First-principles data

r2SCAN ΔSCF on r2SCAN+rVV10 geometries predicts that a surface Hf atom (bonded to 5 O and F, and to C of the adsorbate; 3.4 Å below the adsorbate-free surface's top heavy atom) beside intact adsorbed Ru(EtCp)2 on amorphous HfO2 with 6.7 F atoms/nm² (surface coverage 0.84 nm⁻²) (remark: its lab check passed, but had no case like this; one small patch, and a learned potential made the glass; the surface is metastable, as it has a lower form; its calibration, in a metal, may not carry over; less sure, as electrons probably drifted into a level that the hole pulls down; less sure for a transition metal in a compound) has a Hf 4f7/2 binding energy (referenced to the vacuum level of the adsorbate-free surface, calibrated to one measured line) of 22.45 eV.